{"formula": "Ge2Pd2PtSiTi3", "sg": "Amm2, orthorhombic", "case": "+3% uniaxial strain along [001], other dimensions held", "xc": "r2SCAN", "avg. NN distance rNN [Å]": 2.569, "d_min(Pd–first shell) [Å]": 2.501, "d_max from Pd to its first coordination shell [Å]": 2.533}
{"formula": "Cs2CrBr6", "sg": "Fm-3m", "case": "+3% uniaxial strain along [110], other dimensions held", "xc": "r2SCAN", "density of states within about 0.2 eV of the Fermi energy [states/eV per atom]": 1.674, "electron spin polarization in an energy window around EF [%]": 50.26, "largest single-site spin moment (m_max) [μB]": 2.909, "E_strain [meV per atom]": 1.364, "tension-positive uniaxial stress [GPa]": 0.475}
{"formula": "AgCuFe2Pt6", "sg": "Cm, monoclinic", "xc": "LDA", "density of states within about 0.2 eV of the Fermi energy [states/eV per atom]": 0.712, "electron spin polarization in an energy window around EF [%]": -32.84, "largest single-site spin moment (m_max) [μB]": 3.087}
{"formula": "Mo3NiPt2Si3", "sg": "P3m1, trigonal", "xc": "r2SCAN", "density of states within about 0.2 eV of the Fermi energy [states/eV per atom]": 0.543, "Hill shear modulus [GPa]": 32.24, "polycrystalline Young's modulus (Hill) [GPa]": 91.49, "C11 [GPa]": 223.6, "C12 [GPa]": 185.2, "C13 [GPa]": 147.8}
{"formula": "V4TiSSe9", "sg": "P3m1", "xc": "r2SCAN+rVV10", "remark": "doubtful", "C13 [GPa]": 16.90, "C33 [GPa]": 37.09}
{"formula": "Au2InPd", "sg": "P3m1, trigonal", "case": "-2.25% uniaxial strain along [11-20]", "xc": "WC", "density of states within about 0.2 eV of the Fermi energy [states/eV per atom]": 0.352, "average electron speed at the Fermi level [10⁵ m/s]": 7.530, "tension-positive uniaxial stress [GPa]": -0.187}
{"formula": "CaPb2Te3", "sg": "Immm, orthorhombic", "case": "+1% uniaxial strain along [010], other dimensions held", "xc": "TASK", "remark": "doubtful", "electron effective mass m* [mₑ]": 0.19}
{"formula": "AuLi4Mn", "sg": "Cmmm, orthorhombic", "xc": "SevenNet-l3i5 (machine-learned potential)", "remark": "not the ground state", "V/N [Å³ per atom]": 15.4}
{"formula": "CTe2", "sg": "P42/mnm, tetragonal", "case": "at 2 GPa", "xc": "r2SCAN+rVV10", "V/N [Å³ per atom]": 30.6}
{"formula": "VTe2", "sg": "P63mc", "case": "+2.25% biaxial strain in the (0001) plane, other dimensions held", "xc": "PBEsol+DMFT", "largest paramagnetic-state d-shell local moment at long times [μB]": 1.028, "largest unscreened (instantaneous) d-shell local moment [μB]": 2.139, "mass enhancement m*/m": 1.981}
{"formula": "GeNb6Sb", "sg": "Pm-3, cubic", "xc": "r2SCAN", "remark": "doubtful: the average over energy may be far from the value at the Fermi level itself, and can even change the other way", "density of states within about 0.2 eV of the Fermi energy [states/eV per atom]": 1.099}
{"formula": "AuBa2N", "sg": "R3m, rhombohedral", "xc": "r2SCAN+D3(BJ)", "remark": "doubtful: it includes the strain energy of another functional's geometry", "formation energy from the elements [eV atom⁻¹]": -0.66}
{"formula": "Os2Y", "sg": "Fd-3m, cubic", "xc": "PET-OMat-S (machine-learned potential)", "remark": "without LO-TO splitting", "highest Γ-point phonon frequency [cm^-1]": 210}
{"formula": "AlC3Hf4", "sg": "P63/mmc, hexagonal", "xc": "r2SCAN", "V/N [Å³ per atom]": 14.5}
{"formula": "Cd6S2SeTe3", "sg": "Cm, monoclinic", "xc": "mTASK", "harmonic mean of the directional hole effective masses [mₑ]": 0.345}
{"formula": "Pb3HfTiMnO9", "sg": "P3m1", "xc": "LDA", "remark": "doubtful: it includes the strain energy of another functional's geometry", "formation energy from the elements [eV atom⁻¹]": -2.36}